MS-B86bl gives orthorhombic BiInSb2Se6 in Imm2 (remark: doubtful) a density of electronic states g(E) within roughly 0.2 eV on either side of the Fermi level of 0.420 states/eV per atom.
GGA-PBEsol predicts that triclinic WMo2 in P-1 ((010) biaxial strain, ε = +1.5%) has a density of electronic states g(E) within roughly 0.2 eV on either side of the Fermi level of 0.582 states/eV per atom, a ΔE vs. the undeformed cell of 10.38 meV atom⁻¹ and an average in-plane stress (tensile positive) of 6.934 GPa.
HSE gives orthorhombic BePb2S3 in Immm a density of electronic states g(E) within roughly 0.2 eV on either side of the Fermi level of 0.047 states/eV per atom.
GGA-PBEsol predicts that rhombohedral FePbF6 in R-3 has a density of electronic states g(E) within roughly 0.2 eV on either side of the Fermi level of 0.245 states/eV per atom, a spin polarization around the Fermi energy of 100 %, a modulus of rigidity (Hill average) of 20.34 GPa, a Hill Young's modulus E_H of 51.23 GPa, a C11 of 62.62 GPa and a C12 of 10.43 GPa.
HSE06+D3(BJ) predicts that ZrNbSe2Te2 in P2/m has a density of electronic states g(E) within roughly 0.2 eV on either side of the Fermi level of 0.384 states/eV per atom, a modulus of rigidity (Hill average) of 38.48 GPa, a Hill Young's modulus E_H of 90.39 GPa and a Poisson's ratio (Hill) of 0.174.
vdW-DF3-opt1 gives orthorhombic ZnIn2 in Cmmm a density of electronic states g(E) within roughly 0.2 eV on either side of the Fermi level of 0.426 states/eV per atom.
SOGGA predicts that tetragonal Co8Sn in I4/mmm has a density of electronic states g(E) within roughly 0.2 eV on either side of the Fermi level of 0.989 states/eV per atom, a spin polarization around the Fermi energy of -55.54 % and a largest on-site spin moment of 1.425 μ_B.
HSE predicts that rhombohedral Zr2Pt3Al in R-3m has a density of electronic states g(E) within roughly 0.2 eV on either side of the Fermi level of 0.673 states/eV per atom.
optB88-vdW predicts that ZnCuSi in F-43m (on the lattice of AuCuSi) has a density of electronic states g(E) within roughly 0.2 eV on either side of the Fermi level of 0.318 states/eV per atom and a mean carrier speed at the Fermi energy of 10.27 10⁵ m/s.
GGA-PBEsol predicts that Sn2Pb3Si3 in Cmm2 (+1% biaxial strain in the (001) plane) has a density of electronic states g(E) within roughly 0.2 eV on either side of the Fermi level of 0.175 states/eV per atom, a ΔE vs. the undeformed cell of 1.015 meV atom⁻¹ and an average in-plane stress (tensile positive) of 0.570 GPa.
r²SCAN+rVV10 gives Sc2InS in R-3m a density of electronic states g(E) within roughly 0.2 eV on either side of the Fermi level of 0.472 states/eV per atom and a mean carrier speed at the Fermi energy of 4.434 10⁵ m/s.
LDA predicts that hexagonal Au5Ag in P-62m has a density of electronic states g(E) within roughly 0.2 eV on either side of the Fermi level of 0.287 states/eV per atom.